{"formula": "BaSrScSbO6", "sg": "No. 146", "xc": "PBEsol", "formation energy [eV per atom]": -2.82}
{"formula": "FeNi7B4", "sg": "No. 35", "xc": "r2SCAN", "density of states within about 0.4 eV of the Fermi level [states/eV per atom]": 0.633, "spin polarisation near the Fermi level [%]": -19.04, "shear modulus (Hill average) [GPa]": 112.8, "Young's modulus (Hill average) [GPa]": 296.5, "largest spin moment on one atom [μB]": 2.518, "Poisson's ratio (Hill average)": 0.314}